DFT results

TiNi2In (space group Fm-3m) | DFT-r2SCAN | bulk modulus 164 GPa